Calculated properties

Q: What does DD-PBE0 on HSE06 geometries give for Ga-site Os in ZnGaInO₄ [P2/m] (Ga and Zn ordered in rows, charge +2, spin 1/2, about Cs symmetry, nucleus: In with 6 O at 2.13 to 2.26 Å, 3.68 Å from the atom with the most spin, mean of 2 alike) (remark: the isotropic part lacks core polarization)?
A: The ¹¹⁵In isotropic hyperfine constant is 17.0 MHz and the anisotropic ¹¹⁵In hyperfine interaction constant b (A∥ = a + 2b) is 2.79 MHz.

Q: What does HSE06 give for In-site Cu in c-In₂O₃ (charge 0, spin 1, on the In site with 6 O at a mean 2.18 Å, about S6 symmetry, nucleus: In with 6 O at 2.13 to 2.22 Å, 3.3 Å from the atom with the most spin, mean of 6 alike) (remark: the isotropic part lacks core polarization)?
A: The ¹¹⁵In isotropic hyperfine constant is -31.9 MHz and the anisotropic ¹¹⁵In hyperfine interaction constant b (A∥ = a + 2b) is 0.18 MHz.